{"compound": "AuC2N3", "space_group": "Cmcm", "method": "GW (G0W0 from PBE)", "theoretical band gap [eV]": 3.93}